Within r2SCAN+D3(BJ), TaMoS3Te (P3m1) (-1% biaxial strain in the (0001) plane) (remark: without LO-TO splitting) is found to have a highest phonon wavenumber at q = 0 (without LO–TO splitting) of 450 cm-1. Within MACE-MPA-0 (machine-learned potential), KBa2AgBr6 (R3) (remark: without LO-TO splitting) is found to have a highest phonon wavenumber at q = 0 (without LO–TO splitting) of 127 cm-1.